Within ωB97M-V/SMD//B3LYP-D4, the third intermediate in breaking the Ge-O bond of the GeO model cluster Ge(OH)-OGeOH with HCl in water (3 further explicit waters, etchant at 1 mol/L, its parts already together, associative path; at this point: adduct) is found to have a Ge-O Wiberg bond order (bond to the leaving group) of 0.49, a partial charge on the central Ge from IAO population analysis of 0.91 e and a leaving-oxygen IAO charge of -0.76 e.